DFT results

- diamond cubic Si [Fd-3m], Ga on Si's site next to interstitial Fe, charge 0, spin 3/2, about C3v symmetry: DD-PBE0 on HSE06 geometries combined contribution of all iron atoms to the net spin magnetisation 2.57 electrons, combined contribution of all gallium atoms to the net spin magnetisation 0.05 electrons, combined contribution of all silicon atoms to the net spin magnetisation 0.39 electrons
- monoclinic hafnium(IV) oxide [P2$_1$/c, #14], iron-for-hafnium substitution, q = 0, S = 2, approximate C1 symmetry: DD-PBE0 on HSE06 geometries (remark: the ground state is unsure) combined contribution of all iron atoms to the net spin magnetisation 3.72 electrons, combined contribution of all hafnium atoms to the net spin magnetisation 0.03 electrons, combined contribution of all oxygen atoms to the net spin magnetisation 0.25 electrons